First-principles data

## wurtzite ZnO (space group No. 186), O_i, charge +1, spin 1/2, about C1 symmetry, nucleus: Zn with 4 O at 1.97 to 1.98 Å, 2.92 Å from the atom with the most spin
HSE06 results
remark: the isotropic part lacks core polarization
a_iso(⁶⁷Zn): -1.23 MHz
b(⁶⁷Zn) (hyperfine convention A∥ = a + 2b): 0.22 MHz